Simulation summary

Task: estimate the RPBE result for AlN in P6_3mc, no. 186 (hexagonal wurtzite, hydrostatic pressure held at 4 GPa, stretched along [2-1-10], other stresses kept at their hydrostatic values, stress and strain zeroed after pressurization) (remark: not checked against measurements).
Answer: ideal tensile strength (first maximum of the true stress) 32.3 GPa and engineering tensile strain at peak stress 16.2 %